DFT results

crystal	system	method	remark	result
β-Si3N4(0001) with 6.0 NH2 and 6.0 NH per nm²	reaction N-Zr(C5H5)(NMe2)2* + NH3 → N-Zr(C5H5)(NH2)(NMe2)* + HNMe2 (co-reactant's ligand exchange; following N-H* + ZrCp(NMe2)3 → N-Zr(C5H5)(NMe2)2* + HNMe2; the grafted Zr is bonded to one NH of the surface), 1.50 nm² cell	RPBE//r2SCAN+rVV10	r2SCAN+rVV10 missed its lab check on barriers	forward reaction barrier from the adsorbed state 0.68 eV; ETS relative to separated reactants 0.98 eV; reverse reaction barrier relative to the adsorbed product state 0.37 eV; maximum uphill energy along the full pathway through desorption, from any state to any later one 0.98 eV
H-covered Ge(111)	reaction Si3H8(g) + H* → SiH3* + Si2H6(g) (exchange with a surface group; the two bonds swap partners) at a surface Ge atom, lateral cell area of 1.25 nm²	HSE06-D3(BJ)//r2SCAN+rVV10	not checked against measurements	forward reaction barrier from the adsorbed state 2.10 eV; ETS relative to separated reactants 1.59 eV; reverse reaction barrier relative to the adsorbed product state 2.39 eV; maximum uphill energy along the full pathway through desorption, from any state to any later one 2.10 eV
Si(100)-2×1 surface with one NH2 and one H per dimer and all NH2 groups aligned on one side of the row	reaction NH2* + aniline → NHPh* + NH3 (surface group's replacement), lateral cell size 1.18 nm²	RPBE//r2SCAN+rVV10	not checked against measurements	barrier height ΔE‡ referenced to the adsorbed reactant state 1.59 eV; TS energy relative to isolated reactants 1.70 eV; reverse barrier height measured from the adsorbed product state 1.23 eV; maximum rise in energy from any state to a later one on the full reaction and desorption profile 1.70 eV
TiN(111), with a full layer of NH in the places of the next N	reaction N-H* + InMe3 → N-InMe2* + CH4 (first ligand exchange), lateral cell area of 0.93 nm²	RPBE//r2SCAN+rVV10	r2SCAN+rVV10 missed its lab check on barriers	forward reaction barrier from the adsorbed state 1.02 eV; ETS relative to separated reactants 1.55 eV; reverse reaction barrier relative to the adsorbed product state 1.84 eV; maximum uphill energy along the full pathway through desorption, from any state to any later one 1.55 eV
α-cristobalite SiO2(101) slab terminated by 4.9 single Si–OH groups per nm² of surface	etch step (*O)3SiF + CH3F(g) → (*O)2SiF2 + *OCH3 (CH3F breaking the Si-O back bond), 1.63 nm² slab model	rev-vdW-DF2//r2SCAN+rVV10	r2SCAN+rVV10 missed its lab check on barriers	ΔE‡ relative to the adsorbed reactants 2.66 eV; TS energy relative to isolated reactants 2.24 eV; reverse activation energy 1.94 eV
amorphous Al2O3 with 7.2×10¹⁴ OH/cm²	reaction CHO2* + H* → HCOOH at a full inhibitor layer of HCOOH (bound by HCOOH + OH* → CHO2* + H2O; 4.5 per nm²), slab cell with a surface area of 1.11 nm²	r2SCAN+rVV10	this method missed its lab check on layers' densities and losses; one patch of a glass that a learned potential made; other bonds change too; the slab has a lower form	Ea 1.14 eV; energy of reaction to the adsorbed products 1.01 eV; reaction energy with products at infinite separation 1.53 eV; byproduct desorption energy, E_des 0.52 eV
Si(001)-2x1:Cl containing one C atom in the subsurface position right below the reaction site	reaction SiH4(g) + Cl* → H* + SiH3Cl(g) (exchange with a surface group; the two bonds swap partners) at a surface Si atom, lateral cell area of 2.36 nm²	r2SCAN+rVV10	not checked against measurements	forward reaction barrier from the adsorbed state 1.48 eV; ETS relative to separated reactants 1.34 eV; reverse reaction barrier relative to the adsorbed product state 1.62 eV; maximum uphill energy along the full pathway through desorption, from any state to any later one 1.48 eV
LaF3(0001)	ligand transfer F* + SiCl4 → Cl* + SiFCl3, which hands Cl to a top La atom (originally bonded to 9 F), 1.33 nm² cell	HSE06-D3(BJ)//r2SCAN+rVV10	r2SCAN+rVV10 missed its lab check on barriers; other bonds change too	intrinsic barrier from the adsorbed state 0.36 eV; transition state energy with respect to the separated reactants -0.40 eV; activation energy of the reverse reaction, measured from the adsorbed products 1.07 eV; effective activation energy Ea,eff (largest uphill climb from any state to a later one, desorption included) 0.73 eV